[r²SCAN] low-density non-crystalline InGaZnO4 (mass density 5.24 g/cm³), O atom (bonded to 3 In and 1 Ga; to 2 In and 1 Ga without the defect; 3.27 Å from the defect) at interstitial H (charge -1; as H on metal; nearest metals Ga at 1.5 Å, Zn at 2.7 Å, Ga at 2.8 Å, Ga at 3.0 Å and In at 3.0 Å) (remark: not checked against measurements; a learned potential made the glass; usually not the lowest form at this charge; without the cell's charged background, about 0.2 eV higher per unit of positive charge; with the core hole its sign may differ): initial-state O 1s binding-energy shift (relative to its element's mean in the defect-free film) = 0.51 eV, initial-state O 1s binding-energy shift (relative to the same atom without the defect) = 0.17 eV